{"compound": "excess Ni atom in non-crystalline Ta₂O₅", "system": "charge state +1, averaged over the lowest-energy site in each cell", "method": "r²SCAN", "remark": "a learned potential made the glass", "net Bader charge of Ni [e]": 0.87, "total magnetisation [μ_B]": 1}
{"compound": "cubic Al₃As₄In", "space_group": "P4̄3m", "system": "rhodium substituting for indium, ordered alloy", "method": "HSE06", "PL FWHM (300 K, electron capture, initial charge 0) [eV]": 0.27}
{"compound": "hydroxylated bixbyite In₂O₃(111) with 3.4 bridging OH nm⁻²", "system": "reaction O-InMe2* + N2O → O-InMe(OMe)* + N2 (oxidant's insertion; following O-H* + InMe3 → O-InMe2* + CH4; the grafted In is bonded to one O and one OH of the surface), cell area 1.78 nm²", "method": "transition-state theory on r2SCAN+rVV10", "remark": "not checked against measurements", "base-10 logarithm of the forward reaction rate constant (s⁻¹) from the adsorbed complex at 300 °C": -4.7, "base-10 logarithm of the forward reaction rate constant (s⁻¹) from the adsorbed complex at 400 °C": -2.0}
{"compound": "hydroxyl-covered monoclinic HfO₂(1̄11) with OH densities of 2.3 nm⁻² (terminal) and 2.3 nm⁻² (bridging)", "system": "adsorbed product of the step O-H* + Ir(acac)3 → O-Ir(acac)2* + Hacac, surface concentration Γ = 0.76 nm⁻²", "method": "r2SCAN on r2SCAN+rVV10 geometries", "remark": "the product may have lower forms", "vacuum level (VL) shift due to the adsorbate, referenced to the adsorbate-free surface [eV]": -0.95}